Calculations on monoclinic Zr8AgAuIn2 (space group No. 12) with optB86b-vdW yield a density of states within about 0.4 eV of the Fermi level of 0.953 states/eV per atom.
Calculations on Ca3MgRh4N4 (space group I-42m) with AM05 yield a density of states within about 0.4 eV of the Fermi level of 0.433 states/eV per atom and an energy of mixing from CaRhN and MgRhN in the P42/mmc structure of -0.120 meV/atom.
Calculations on orthorhombic MnNi (space group No. 59) with DFT-HSE06 yield a density of states within about 0.4 eV of the Fermi level of 0.908 states/eV per atom and a highest zone-centre vibration of the computed cell of 333.2 cm⁻¹.
Calculations on TaMo4 (space group P-1) with DFT-r2SCAN yield a density of states within about 0.4 eV of the Fermi level of 0.471 states/eV per atom.
Calculations on monoclinic ordered Zr0.5Ti0.5Zn5 (space group No. 12) with DFT-HSE06 yield a density of states within about 0.4 eV of the Fermi level of 0.350 states/eV per atom, a shear modulus (Hill average) of 50.98 GPa, a Young's modulus (Hill average) of 128.8 GPa, a highest zone-centre vibration of the computed cell of 247.1 cm⁻¹, a Poisson's ratio (Hill average) of 0.263 and a longitudinal speed of sound in a polycrystal of 4.746 km/s.
Calculations on AlB2-type yttrium diboride with DFT-r2SCAN yield a density of states within about 0.4 eV of the Fermi level of 0.293 states/eV per atom, a shear modulus (Hill average) of 156.7 GPa, a Young's modulus (Hill average) of 358.1 GPa, an elastic constant C11 of 367.7 GPa, an elastic constant C12 of 51.16 GPa and an elastic constant C13 of 77.51 GPa.
With DFT-PBEsol, we obtain for rock-salt LaSe (space group Fm-3m) a density of states within about 0.4 eV of the Fermi level of 0.537 states/eV per atom, a shear modulus (Hill average) of 35.35 GPa, a Young's modulus (Hill average) of 92.16 GPa, an elastic constant C11 of 195.8 GPa, an elastic constant C12 of 19.37 GPa and an elastic constant C44 of 17.06 GPa.
Calculations on hexagonal ZrCuSn (space group No. 187) with DFT-r2SCAN yield a density of states within about 0.4 eV of the Fermi level of 0.408 states/eV per atom, a Drude plasma energy (mean over directions) of 1.760 eV, a Drude plasma energy (in the basal plane) of 1.649 eV, a Drude plasma energy (along c) of 1.963 eV, a resistivity times mean free path, ρλ (mean over directions) of 39.70 10⁻¹⁶ Ω m² and a resistivity times mean free path, ρλ (in the basal plane) of 44.01 10⁻¹⁶ Ω m².